| crystal | system | theory | remark | binding energy (positive if bound) relative to 2 separate atoms of interstitial F 6.0 Å into the amorphous HfO2, Fermi level at the VBM of amorphous HfO2 [eV] | E_bind (>0 if bound) with respect to 2 separate F_i at 6.0 Å inside a-HfO2, E_F at the a-HfO2 mid-gap [eV] |
|---|---|---|---|---|---|
| vacant O site with 2 additional F near the a-HfO2/a-SiO2 interface (model #2) | 1.0 Å from interface 1 on the amorphous HfO2 side | DFT-HSE06 | one site in one model; a lower structure may be missing; not checked against measurements | 2.63 | 2.63 |